crystal, functional, remark, length of the breaking Ta-F bond in the transition state [angstrom], TS F···H distance (bond formation) [angstrom], magnitude of the imaginary frequency at the transition state in the rigid-slab approximation [1/cm], Bader charge on the adsorbate in the transition state (net) [e], zero-point energy contribution to the forward activation barrier [eV]
surface reaction Ta(NH)F(ads) + H(ads) → Ta(NH)(ads) + HF(ads) on N-terminated ε-TaN(10-11), rev-vdW-DF2, a reactant or product has no intact minimum, 3.61, 0.97, 44, 0.28, -0.01